Computed values

We ran rev-vdW-DF2 on the surface reaction SiClCH3* → SiCH3* + Cl* on the Ni-terminated δ-Ni2Si(100) surface (axes b < a < c) (remark: this method missed its lab check) and found that its transition-state energy relative to the adsorbed reactant is 0.06 eV. When an O atom (bonded to 3 Ga; 2.39 Å from the defect) at an O vacancy holding one H (charge +1; as H on metal; the missing O was bonded to 4 Ga; nearest metals Ga at 1.8 Å, Ga at 2.1 Å, Ga at 2.2 Å, Ga at 2.3 Å and Ga at 3.4 Å) in amorphous-phase Ga2O3 is calculated with r²SCAN (remark: not checked against measurements; a learned potential made the glass; without the cell's charged background, about 0.2 eV higher per unit of positive charge; with the core hole its sign may differ), the initial-state O 1s core-level binding energy shift relative to the O average in the defect-free film is 0.92 eV and the O 1s binding energy shift in the initial-state approximation, relative to the same atom without the defect is 0.60 eV. We ran r²SCAN+rVV10//rev-vdW-DF2 on the reaction Sc(CH3)Cl2* + H* → ScCl2* + CH4* on the Al/Sc-terminated Al3Sc(111) surface (remark: the same calculation in rev-vdW-DF2 missed its lab check; the saddle is only one stage's, and another may be higher; DFT didn't follow the whole path) and found that its activation barrier with respect to the separately adsorbed reactants is 0.82 eV. When a 4-layer stack of BN in Ab Bc Cb Ac stacking (sites lettered from the bottom, anions in capitals) is calculated with optB86b-vdW (remark: not checked against measurements), the average electrostatic potential at the atoms of layer 2 relative to those of layer 1 (layers numbered from the bottom) is 161.0 mV, the average electrostatic potential at the atoms of layer 3 relative to those of layer 2 (layers numbered from the bottom) is 0.0 mV and the average electrostatic potential at the atoms of layer 4 relative to those of layer 3 (layers numbered from the bottom) is -161.0 mV. When an isolated pair of neutral Ru and Os atoms (lowest electronic state found, positive if the Os end is positive) is calculated with scalar-relativistic r²SCAN, the dipole at 0.4 Å internuclear separation is -3.35 D, the dipole at 0.45 Å internuclear separation is 0.49 D, the dipole at 0.5 Å internuclear separation is -0.73 D, the dipole at 0.6 Å internuclear separation is 1.07 D, the dipole at 0.7 Å internuclear separation is 0.42 D and the dipole at 0.8 Å internuclear separation is -0.44 D. When TiCl4* + H* → TiCl3* + HCl* on Al-terminated Al3Ti(110) is calculated with rev-vdW-DF2, the TS Ti···Cl distance (bond cleavage) is 2.94 Å, the r(Cl···H) of the newly forming bond in the transition structure is 1.36 Å, the transition-state imaginary-mode wavenumber with immobile slab atoms, sign dropped is 43 1/cm, the Bader charge on the adsorbate in the transition state (net) is -1.23 e and the ZPE correction to the forward barrier is -0.04 eV. We ran transition-state theory on r²SCAN-D4//PBE0-D3(BJ) on the gas-phase reaction Mg(dmap)2 + H2O → Mg(OH)(dmap) + Hdmap (dmap: 1-dimethylamino-2-propoxo) (remark: not checked against measurements; the saddle lies below the separated products; the reactants first form a complex; the barrier from the reactants' complex may be much higher) and found that its log10 of the rate per molecule in s⁻¹ at a co-reactant partial pressure of 100 Pa and 200 °C is 2.4, its log10 of the rate per molecule in s⁻¹ at a co-reactant partial pressure of 100 Pa and 300 °C is 3.7 and its log10 of the rate per molecule in s⁻¹ at a co-reactant partial pressure of 100 Pa and 400 °C is 4.7. When surface-bound CO on the (111) facet of molybdenum (1.2 nm² cell) is calculated with optB88-vdW//rev-vdW-DF2 (remark: lies above a mixture of thinner and denser layers in rev-vdW-DF2), the average E_ads at 17.5 adsorbates/nm², negative for exothermic adsorption is -1.05 eV. We ran binary-encounter-Bethe (BEB) theory on Hartree-Fock orbitals with an ωB97M-V threshold on gaseous CH2BrI (name: bromoiodomethane) (remark: not checked against measurements) and found that its σ_max (total electron-impact ionization) is 11.7 Å² and its electron kinetic energy at the ionisation cross-section peak (E_peak) is 60 eV. When the reaction SiH2Cl2(g) + H* → SiH2Cl* + HCl(g) (exchange with a surface group; the two bonds swap partners) at a surface Si atom on H-saturated 4H-SiC(0001) (0.98 nm² cell) is calculated with ωB97M-V//r²SCAN+rVV10 with a CCSD(T) cluster correction (remark: not checked against measurements), the pre-reaction adsorption energy, negative when bound is -0.25 eV, the energy change on going from the separated reactants to the separated products is 1.03 eV, the energy of reaction from isolated reactants to adsorbed products, before any product desorbs is 0.83 eV and the E_des of the gaseous product is 0.21 eV. When the gas-phase reaction CH3CHNC(CH3)NC(CH2)CH3 → CH3CHNCNC(CH2)CH3 + CH3 is calculated with optB88-vdW//PBE0-D3(BJ) (remark: not checked against measurements), the enthalpy change for the reaction at 298 K is 303.5 kJ mol⁻¹. When gaseous AlH2(OSiMe3) (name: dihydrido(trimethylsiloxo)aluminium) is calculated with r²SCAN-D4//ωB97X-D3(BJ) (remark: not checked against measurements), the vertical IP is 9.30 eV, the ionization energy (adiabatic) is 8.85 eV, the adiabatic electron affinity (AEA) is 0.40 eV and the negative-ion vertical detachment energy is 1.31 eV. We ran optB88-vdW//PBE0-D3(BJ) on the gas-phase reaction CH3NHCCH → CH3NCCH + H (remark: not checked against measurements) and found that its enthalpy change for the reaction at 298 K is 324.3 kJ mol⁻¹. We ran r²SCAN+rVV10//rev-vdW-DF2 on the reaction CH3C(CH2)CH3* → CH3C(CH2)CH2* + H* on Al-terminated RuAl(100) precovered with 1.9 tmm per nm² (1.07 nm² cell, tmm: trimethylenemethane) (remark: the same calculation in rev-vdW-DF2 missed its lab check on clean surfaces' barriers) and found that its transition-state energy relative to the adsorbed reactant is 1.09 eV, its Ea of the reverse step, with the products adsorbed apart as the reference is 1.43 eV and its ΔETS relative to the clean surface (gas-phase reference for both) is -0.03 eV. We ran transition-state theory on ωB97M-V//r²SCAN+rVV10 on SnCl4 adsorbed on methylated amorphous SiO2 (a model of SiOCH), with 2.8 Si-CH3 and 1.4 OH per nm² (1.45 nm² cell) (remark: not checked against measurements; one patch of a glass that a learned potential made; the slab may have a lower form) and found that its Arrhenius activation energy for molecular desorption (250 °C) is 0.50 eV, its log10 of the rate constant for non-dissociative desorption in s⁻¹ at 150 °C is 10.8, its log10 of the rate constant for non-dissociative desorption in s⁻¹ at 250 °C is 12.0 and its log10 of the rate constant for non-dissociative desorption in s⁻¹ at 350 °C is 12.8. When the 8-formula-unit SrTiO3 perovskite supercell with 4 Ca substituted for Sr (one quasi-random cell, (001) film at +1% biaxial strain, space group Pm, pseudocubic axes a ≤ b) is calculated with GGA-PBEsol (remark: not checked against measurements; the perovskite cell's tilts and polarity may come from its cation order; for one orientation of the dopants; omits the quantum motion that keeps real SrTiO3 non-polar; includes local shifts around the defects), the mean Ti polar displacement along the a axis is 0.157 Å, the average polar shift of Ti in the b direction is 0.084 Å and the mean Ti polar displacement along the c axis is 0.000 Å. We ran optB88-vdW//rev-vdW-DF2 on the reaction Al(C2H5)* → Al* + C2H5* on Al-terminated γ-TiAl(110) (remark: this method puts whole depositions too far uphill) and found that its reaction energy relative to isolated adsorbed species, without coadsorbate interactions is 1.02 eV. We ran PBEsol + non-self-consistent spin-orbit coupling on rescaled r²SCAN geometries on an unsupported (110) film with a thickness of 0.41 nm, made of Ir (iridium) (space group Fm-3m) (3 atomic layers, 300 K, current along [001]) (remark: not checked against measurements) and found that its Sharvin conductance per unit width is 5.77 G₀/nm, its ballistic electrical conductance divided by cross-section area is 1.10 ×10¹⁵ S/m², its ballistic conductance per unit area relative to bulk is 0.564 and its fraction of bulk conductivity at the same constant scattering time is 0.284. When Hf adatom on free-standing monolayer 2H-WSe2 is calculated with r²SCAN+rVV10 (remark: such values missed their lab check), the double donor level (2+/1+) above Ev is -0.61 eV, the double donor level (2+/1+) below Ec is 2.32 eV and the position of the +2/+1 defect transition level relative to E_vac is -5.96 eV. When AlN (wurtzite), Gd content 16.7% of cation sites ((0001) film at 0% biaxial strain, one quasi-random Al40Gd8N48 cell, lowest unconstrained path found for polarization reversal in 48 formula units) is calculated with HSE06 on r²SCAN+rVV10 geometries (remark: not checked against measurements), the barrier height for polarization switching is 60.1 meV per formula unit. When bismuth incorporated on the hafnium sublattice in t-hafnium oxide is calculated with DD-RSH-CAM, the shortest Bi–O bond length, q = +1 is 2.03 Å, the magnitude of the Bi displacement from its lattice site for defect charge +1 is 0.01 Å, the shortest Bi–O bond length, q = -1 is 2.29 Å and the magnitude of the Bi displacement from its lattice site for defect charge -1 is 0.00 Å. We ran rev-vdW-DF2 on the reaction RuCp(CO)2* → RuCp(CO)* + CO* on Ru(10-11) and found that its TS Ru···C distance (bond cleavage) is 2.58 Å, its transition-state imaginary-mode wavenumber with immobile slab atoms, sign dropped is 178 1/cm, its Bader charge on the adsorbate in the transition state (net) is -0.89 e and its ZPE correction to the forward barrier is -0.03 eV. We ran r²SCAN+rVV10 on the etch step (*Ge)2SiF2 + HF(g) + H2O(g) → (*Ge)SiF3 + *GeH + H2O(g) (HF breaking the Si-Ge back bond, with H2O as the proton's relay; once the site has reacted with 1 HF) on Si0.5Ge0.5(100)-(2×1), with one H on each dimer atom (at a site where one Si atom starts bonded to F at 1.60, F at 1.60, Ge at 2.37, Ge at 2.37 Å, 1.22 nm² cell) (remark: this method missed its lab check on barriers; a higher saddle may lie on the way; one random arrangement of the alloy; the saddle covers only a later part of the step) and found that its forward activation barrier starting from the adsorbed reactant is 1.00 eV and its ETS − E_separated reactants is 0.14 eV. We ran HSE06 on r²SCAN+rVV10 geometries on a free-standing (011) film of 5 cation layers cut from non-polar orthorhombic (Pbcn) ZrO2 (indexed on a 5.0 × 5.6 × 5.2 Å cell, bare) (remark: not checked against measurements; the Pbcn crystal isn't quite a minimum; it may have no barrier to the lower form; only metastable; the k-mesh can miss a band edge) and found that its IP (average of both sides) is 7.33 eV, its mean of the top- and bottom-surface EAs is 1.74 eV and its calculated band gap (counting any surface states) is 5.59 eV. When an isolated pair of neutral Mg and Hf atoms (lowest electronic state found, the interaction energy over the bare nuclei's repulsion) is calculated with scalar-relativistic r²SCAN (remark: not checked against measurements), the Coulomb screening factor for atoms 0.6 Å apart is 0.0329, the Coulomb screening factor for atoms 0.7 Å apart is 0.0221 and the Coulomb screening factor for atoms 0.8 Å apart is 0.0157. We ran unimolecular rate theory on ωB97M(2)//PBE0-D3(BJ) on gaseous SiI3CH2CHCH2 (10 Pa in 100 Pa of N2) (remark: the same calculation in ωB97M-V missed its lab check on main-group rates; faster routes may be missing) and found that its log10 of the upper-bound overall first-order rate of one-step unimolecular decomposition in s⁻¹ at 100 °C is -22.7, its log10 of the upper-bound overall first-order rate of one-step unimolecular decomposition in s⁻¹ at 200 °C is -13.8, its log10 of the upper-bound overall first-order rate of one-step unimolecular decomposition in s⁻¹ at 300 °C is -8.1, its log10 of the upper-bound overall first-order rate of one-step unimolecular decomposition in s⁻¹ at 400 °C is -4.0 and its T(k_tot,upper = 0.01 s⁻¹) for one-step unimolecular decomposition is 465 °C. When the dissociation of adsorbed SiH2 into adsorbed SiH and H on Cu(111) is calculated with RPBE//rev-vdW-DF2 (remark: not checked against measurements), the reaction energy relative to isolated adsorbed species, without coadsorbate interactions is -0.03 eV. When Al- and Nb-codoped o-Hf0.5Zr0.5O2 (Pca2₁), Al at 12.5% and Nb at 12.5% of the cation sublattice (stress-free, one quasi-random Hf12Zr12Al4Nb4O64 cell, uniform polarization reversal with the polar and spacer layers swapping roles) is calculated with HSE06 on r²SCAN+rVV10 geometries, the calculated band gap (at the transition state) is 4.81 eV. We ran r²SCAN-D4//ωB97X-D3(BJ) on the gas-phase dissociative electron attachment e⁻ + CoH(chd) → CoH⁻ + chd (chd: 1,3-cyclohexadiene) (remark: not checked against measurements; a ground state's spin is unsure) and found that its thermochemical reaction threshold ΔE(0 K) is 1.32 eV. When the gas-phase dissociative electron attachment e⁻ + ZrCl3(NHtBu) → ZrCl2(NHtBu)⁻ + Cl is calculated with ωB97M-V//ωB97X-D3(BJ) (remark: not checked against measurements), the thermochemical reaction threshold ΔE(0 K) is 4.16 eV. When polar orthorhombic (Pca21) ZrO2 with Y on 12.5% of the cation sites and compensating vacancies on 3.12% of the O sites, with the dopants filling adjacent cation planes in turn, normal to the polar phase's a axis (stress-free, Zr28Y4O62 cell, lowest unconstrained path found for polarization reversal in 32 formula units) is calculated with HSE06 on r²SCAN+rVV10 geometries (remark: the polar phase is strongly distorted), the calculated band gap (at the transition state) is 5.44 eV. When bare Al(100) following fluorine adsorption, 3.1 × 10¹⁴ cm⁻² F added (1.27 nm² cell) is calculated with r²SCAN+rVV10 (remark: a rebuilt layer, which a real surface needn't reach; this method missed its lab check on level shifts), the E_vac − EF is 4.58 eV and the Δφ vs. the unmodified surface is 0.16 eV.